Task: estimate the HSE06 on r2SCAN+rVV10 geometries result for planar-constrained hexagonal h-AlN with 8.33% of the cations replaced by Zn and 8.33% by Si (clamped to the wurtzite phase's (0001) plane at 0% biaxial strain, one quasi-random Al40Zn4Si4N48 cell) (remark: this method missed its lab check).
Answer: calculated band gap (counting any defect levels) 4.48 eV

Task: estimate the harmonic transition-state theory on optB88-vdW//rev-vdW-DF2 result for the reaction Ni(EtCp)2* + H* → Ni(EtCp)* + EtCpH* on Al/Ni-terminated NiAl(110) (EtCpH: 1-ethylcyclopentadiene) (remark: the same calculation in rev-vdW-DF2 missed its lab check on barriers; the path may rise further; only an estimate, as no saddle converged).
Answer: log10(k_f/s⁻¹) at 200 °C, per site at unit coverages 2.6, log10(k_f/s⁻¹) at 300 °C, per site at unit coverages 4.5, log10(k_f/s⁻¹) at 400 °C, per site at unit coverages 5.9 and lg(k_rev/s⁻¹) at 300 °C, site-normalised, unit coverages -7.0

Task: estimate the r²SCAN result for InP (F-43m, No. 216) (under a constant hydrostatic pressure of 8 GPa, in shear on (111) along [11-2], other stresses relaxed, stress and strain counted from the hydrostatic state).
Answer: normal strain ε_n across the shear plane at γ = 1.4% 0.0 %, normal strain ε_n across the shear plane at γ = 3.5% 0.0 %, normal strain ε_n across the shear plane at γ = 7% 0.0 %, normal strain ε_n across the shear plane at γ = 10.5% -0.1 %, normal strain ε_n across the shear plane at γ = 14% -0.1 % and normal strain ε_n across the shear plane at γ = 17.5% -0.3 %

Q: What does RPBE give for Ti3/Mo(110) (lowest form found, unreacted with the surface) (remark: the same calculation in r2SCAN+rVV10 missed its lab check)?
A: The cluster binding energy per atom vs. separated adatoms on the surface (positive = bound) is 0.25 eV, the adatom detachment energy (one atom, final state an isolated adatom) is 0.47 eV, the E_f/atom, referenced to the bulk metal is -0.11 eV and the per-atom atomization energy of the supported cluster, to free atoms and the bare surface is 4.93 eV.

Task: estimate the RPBE//rev-vdW-DF2 result for the reaction MeCpH* → (MeCp)* + H* on Ru(0001) (MeCpH: 1-methylcyclopentadiene) (remark: not checked against measurements).
Answer: ΔE_rxn (species adsorbed separately) -0.59 eV

Task: estimate the harmonic transition-state theory on rev-vdW-DF2 result for the surface step C2H5* + O* → C2H4* + OH* on the (211) face of rhodium (remark: this method missed its lab check on barriers).
Answer: log10(k_f/s⁻¹) at 200 °C, per site at unit coverages 1.4, log10(k_f/s⁻¹) at 300 °C, per site at unit coverages 3.3, log10(k_f/s⁻¹) at 400 °C, per site at unit coverages 4.7 and lg(k_rev/s⁻¹) at 300 °C, site-normalised, unit coverages -1.0

Q: What does transition-state theory on ωB97M-V//r2SCAN+rVV10 give for the reaction [C2H5O]* + Ru(EtCp)2 → EtCp* + [C2H5O]Ru(EtCp) (Ru(EtCp)2 = bis(ethylcyclopentadienyl)ruthenium) at a full inhibitor layer of ethanol (bound by EtOH + OH* → C2H5O* + H2O; 5.9 per nm²) on non-crystalline HfO2 with 6.7 surface OH groups per square nanometer (1.19 nm² cell, gas at 10 Pa) (remark: not checked against measurements; an inhibitor lifts off the surface, over an unknown barrier; from a constrained structure, not a true saddle; one patch of a glass that a learned potential made; with estimated vibrations)?
A: The Arrhenius activation energy of the reaction from the adsorbed state at 250 °C is 5.21 eV, the log10[k(250 °C)/s⁻¹] for the adsorbed precursor state reacting is -37.7 and the log10 of the reaction probability per surface collision at 250 °C is -48.2.

Q: What does r²SCAN give for an O atom (bonded to 1 In, 1 Ga and 2 Zn; 2.75 Å from the defect) at interstitial H (charge -1; as H on metal; nearest metals Ga at 1.6 Å, Zn at 2.0 Å, Ga at 2.8 Å, In at 3.0 Å and Ga at 3.3 Å) in non-crystalline InGaZnO4 (remark: not checked against measurements; a learned potential made the glass; usually not the lowest form at this charge; includes a lasting rearrangement of the glass; without the cell's charged background, about 0.2 eV higher per unit of positive charge; with the core hole its sign may differ)?
A: The initial-state chemical shift of the O 1s binding energy from its mean in the defect-free film is 0.02 eV and the ΔE_B(O 1s, initial state) with respect to the same site in the defect-free cell is 0.11 eV.

Task: estimate the r2SCAN+rVV10 result for one N2 molecule in glassy ZrO2 (at one cell's lowest site, centred 0.74 Å from the nearest atom of the undisturbed glass, closest contact N to Zr 2.43 Å, at rest) (remark: a learned potential made the glass; bonds of the glass change; for the intact gas, which may also react with the glass).
Answer: highest harmonic normal-mode frequency of the gas species with the glass network fixed 2400 cm⁻¹, harmonic vibrational frequency of the guest's 2nd highest mode with the glass atoms frozen 330 cm⁻¹, 3rd largest harmonic wavenumber of the guest species with the host immobilized 300 cm⁻¹, 4th highest harmonic vibrational wavenumber of the guest in the rigid glass 260 cm⁻¹, 5th highest harmonic vibrational wavenumber of the guest in the rigid glass 240 cm⁻¹ and 6th highest harmonic vibrational wavenumber of the guest in the rigid glass 200 cm⁻¹

Task: estimate the r²SCAN result for W at an interstitial site (W_i) in GaP.
Answer: shortest W–Ga bond length, q = +2 2.52 Å, shortest W–Ga bond length, q = +1 2.49 Å and shortest W–Ga bond length, q = 0 2.48 Å

Q: What does transition-state theory on RPBE give for a single Cu adatom at an A step (with a square microfacet) of fcc Co(111) (remark: the same calculation in r2SCAN+rVV10 missed its lab check on barriers; the prefactor is assumed, and may be tenfold off)?
A: The exchange rate per path for step descent at 25 °C is 920 s⁻¹, the exchange rate per path for step descent at 100 °C is 67000 s⁻¹, the exchange rate per path for step descent at 250 °C is 8.7e+06 s⁻¹ and the exchange rate per path for step descent at 400 °C is 1.3e+08 s⁻¹.

Q: What does BEEF-vdW on rescaled rev-vdW-DF2 geometries give for subsurface H interstitial at the Al-terminated Al3Ta(110) surface (the most weakly bound atom of an adsorbed layer of 10.0 H atoms/nm² (7 per cell), with the others left on the surface, most stable site 2.15 to 5 Å deep) (remark: the same calculation in rev-vdW-DF2 missed its lab check on pure metals)?
A: The energy relative to the H adatom is 0.84 eV.

Q: What does r2SCAN+rVV10 give for a C atom (in C6H18HfN3; bonded to 2 H, N and C; one of 2 alike) of the adsorbed product of the step O-Hf(NEtMe)3* + NH3 → O-Hf(NH2)(NEtMe)2* + HNEtMe (earlier: Hf(NEtMe)4 binds at O-H and loses NEtMe as HNEtMe) on silanol-terminated SiO2 (α-cristobalite, (101) face) with 4.9 single ≡Si–OH sites per nm² (coverage 0.61 per nm²) (remark: the product may have lower forms)?
A: The bond length d(C-H) is 1.10 Å, the bond length d(C-N) is 1.46 Å, the length of the C–C bond is 1.53 Å and the perpendicular height above the outermost heavy atom of the adsorbate-free substrate is 2.1 Å.

Q: What does DFT-LDA give for polar orthorhombic (Pca21) HfO2 with Ba on 3.12% of the cation sites and compensating vacancies on 1.56% of the O sites (clamped to the polar phase's (111) plane at -2% biaxial strain, in its own lowest orientation, one quasi-random Hf31BaO63 cell) (remark: not checked against measurements)?
A: The calculated band gap (counting any defect levels) is 3.85 eV.

Q: What does r2SCAN-D4/SMD//B3LYP-D4 give for the H3PO4-assisted Si-N hydrolysis step in aqueous etching of SiCN (modeled by the Si(NH2)3-NHCH3 cluster) (3 further explicit waters, etchant at 1 mol/L, associative path) (remark: this method missed its lab check)?
A: The ΔG(separated reactants → product complex) at 25 °C is -155.0 kJ/mol.

Task: estimate the HSE06-D3(BJ)//r2SCAN+rVV10 result for the reaction Si-H* + MoCl5 → Si-Cl* + MoHCl4 on 2×1-reconstructed Si(100) with both atoms of each dimer terminated by one H apiece (1.18 nm² cell) (remark: not checked against measurements).
Answer: adsorbed-product state energy with respect to the isolated reactants -0.95 eV, energy of the separated products relative to the separated reactants -0.36 eV and product desorption energy 0.59 eV

Task: estimate the DD-RSH-CAM result for an Y-for-Te substitution (Y_Te) in paratellurite (TeO2) (remark: the host's gap may be too wide; this method missed its lab check).
Answer: charge-state transition level (3+/2+) referenced to the VBM 0.57 eV and charge-state transition level (3+/2+) under the CBM 4.36 eV

Q: What does scalar-relativistic LDA give for an isolated pair of neutral Ar and Te atoms (lowest electronic state found, spin-unrestricted) (remark: unlike r2SCAN's)?
A: The number of unpaired electrons (n_α − n_β) at r = 0.3 Å is 0.00, the number of unpaired electrons (n_α − n_β) at r = 0.6 Å is 2 and the number of unpaired electrons (n_α − n_β) at r = 0.9 Å is 0.00.

Q: What does ωB97M-V/C-PCM//B3LYP-D4 give for the aqueous cleavage of the Si-O bond of Si(CH2SiH3)(OH)2-OSiH3 (a cluster model of a low-k film or a silane's monolayer) by HF with H3O⁺ (3 further explicit waters, etchant at 1 mol/L, its parts already together, associative path) (remark: this method missed its lab check)?
A: The relative Gibbs energy of intermediate 4 (adduct, 25 °C, separated reactants taken as zero) is 44.2 kJ/mol and the ΔG(separated reactants → product complex) at 25 °C is 7.9 kJ/mol.

Q: What does HSE give for polar orthorhombic (Pca21) ZrO2 with Bi on 12.5% of the cation sites and compensating vacancies on 3.12% of the O sites (stress-free, one quasi-random Zr28Bi4O62 cell) (remark: not checked against measurements; uncertain, as one strain is very soft)?
A: The Hill-averaged bulk modulus is 159 GPa and the arithmetic mean of the Voigt and Reuss shear moduli is 78 GPa.

Q: What does PBE0-D3(BJ) give for the gas-phase reaction Si3H8 + H2O → SiH(SiH3)2(OH) + H2?
A: The modulus of the imaginary harmonic frequency of the transition structure is 1172 cm⁻¹, the d(O-H) of the breaking bond in the transition state is 1.115 Å, the d(Si-H) of the breaking bond in the transition state is 1.815 Å, the transition-state H-H bond length (bond being formed) is 1.163 Å and the interatomic distance between silicon and oxygen in the transition state, for the bond that forms is 1.871 Å.

Q: What does rev-vdW-DF2//r2SCAN+rVV10 give for the reaction O-H* + Zr(NEtMe)4 → O-Zr(NEtMe)3* + HNEtMe (first ligand exchange) on α-Al2O3(0001), hydroxylated, 15.3 bridging OH groups/nm² (1.37 nm² cell) (remark: not checked against measurements; other bonds change too)?
A: The overall reaction energy, from separated reactants to separated products is -1.57 eV.

Task: estimate the transition-state theory on rev-vdW-DF2//r2SCAN+rVV10 result for the reaction O-H* + Hf(NMe2)4 → O-Hf(NMe2)3* + HNMe2 (Hf(NMe2)4 = tetrakis(dimethylamido)hafnium) at a full inhibitor layer of trimethoxy(propyl)silane (bound by Si(nPr)(OMe)3 + H* → SiC5H13O2* + CH4O; 1.8 per nm²) on O-covered TiN(111) (1 ML O in the sites the next N layer would occupy), 1/3 of the O carrying H (1.62 nm² cell, gas at 10 Pa) (remark: not checked against measurements; a surface atom is drawn up, over an unknown barrier; an unconfirmed saddle; with estimated vibrations).
Answer: log10 k_r (reverse reaction, k_r in s⁻¹) at 250 °C 9.0

Task: estimate the ωB97M(2)//PBE0-D3(BJ) result for the gas-phase reaction CoCp(C2H4)(CO) → CoCp(C2H4) + CO (remark: this method missed its lab check; far from the other functionals).
Answer: bond dissociation enthalpy at 298 K 291.9 kJ/mol